DFT results

WAu (110) surface (space group Pm-3m), 9.0 Å film
functional: PBEsol
work function: 5.15 eV

Hf6AlN (11-20) surface (space group R-3), 12.4 Å film
functional: PBEsol
work function: 3.70 eV

Ti5AlPb2 (101) surface (space group I4/mcm), 11.6 Å film
functional: r2SCAN
work function: 3.85 eV

Ti2FePt (110) surface (space group P4/mmm), 10.1 Å film
functional: r2SCAN
work function: 4.29 eV

Mo2S2SeTe, I substituting for S (site 1 of 2) in a sheet, 1 in 12
functional: r2SCAN+SOC
remark: doubtful
work function: 3.68 eV

YCoAl2, thin (001)-oriented layer, about 14 Å thick
functional: LDA
work function: 3.91 eV

Sc6Sn2N (111) surface (space group Fm-3m), 10.3 Å film
functional: HSE12
work function: 3.84 eV

Ca2VIr3 (10-10) surface (space group P63/mmc), 4.7 Å film
functional: r2SCAN
work function: 2.98 eV

Nb8Au (space group I4/mmm), (101) surface, 6.4 Å film
functional: MS1
work function: 3.64 eV

Sc2ZrN3, thin (001)-oriented layer, about 10 Å thick ({110} on the underlying cubic axes), with Y for the outermost Sc
functional: r2SCAN
work function: 3.15 eV

LaCoZn (10-10) surface (space group P-62m), 18.2 Å film
functional: HSE06
work function: 2.62 eV

ScZrZn2 (110) surface (space group P4/mmm), 11.5 Å film
functional: BLYP
work function: 2.72 eV

Nb5WMo4 (101) surface (space group P4/mmm), 6.3 Å film
functional: r2SCAN
work function: 3.70 eV

La3Ti2N6 (101) surface (space group I4/mmm), 3.9 Å film
functional: r2SCAN
work function: 4.19 eV

GdRu4Sn6 (100) surface (space group I-42m), 10.2 Å film
functional: PBEsol
work function: 4.23 eV

NiBi (100) surface (space group Cmcm), 3.7 Å film
functional: HSE06
work function: 4.41 eV